Q: What does r2SCAN+rVV10 give for Ag32Sn7OsSe32 in Cm?
A: The mean atomic volume is 24.1 A^3/atom.

Q: What does optB86b-vdW give for InSbSe in Pm, #6?
A: The mean atomic volume is 33.3 A^3/atom.

Q: What does r2SCAN+rVV10 give for Sc6GeSe5 in C2/m, #12?
A: The total magnetic moment per atom is 0.00 μ_B/atom.

Q: What does r2SCAN give for Nb4Au in I4/m, #87?
A: The formation energy from the elements is -0.05 eV/atom.

Q: What does r2SCAN give for FeAlB in Cmcm?
A: The shear elastic modulus is 108 GPa and the modulus of elasticity in tension is 269 GPa.

Q: What does r2SCAN+rVV10 give for RbSmS2 in R-3m, #166?
A: The formation energy from the elements is -2.16 eV/atom.

Q: What does r2SCAN+rVV10 give for FeZrI6 in P-31c, #163?
A: The exfoliation energy normalised by in-plane area is 13.6 meV/Å^2 and the exfoliation energy per unit area without the van der Waals term is 2.56 meV/Å^2.

Q: What does PBE0 give for CsHf2Sb3O12 in R-3c, #167?
A: The total magnetic moment per atom is 0.00 μ_B/atom.

Task: estimate the r2SCAN+rVV10 result for the (112) surface of PbGeSe2 in Pmc21.
Answer: surface energy per unit area 0.43 J/m^2

Task: estimate the r2SCAN result for the (100) surface plane of CoGaGe in P21/m, #11.
Answer: H adsorption energy (r2SCAN) -0.075 eV, r2SCAN-calculated adsorption energy E_ads for CO -1.07 eV and r2SCAN adsorption energy of H relative to that of CO 0.99 eV

Q: What does r2SCAN give for Mn3FeSi4 in R3, #146?
A: The mean atomic volume is 11.6 A^3/atom.

Task: estimate the r2SCAN result for Al4GeS4 in Pa-3, #205.
Answer: formation energy from the elements -0.97 eV/atom